{"compound": "Ba2Mg2Au2Si3Ge", "space_group": "C2", "method": "PET-MAD-S 1.6 (machine-learned potential)", "B_0 [GPa]": 62}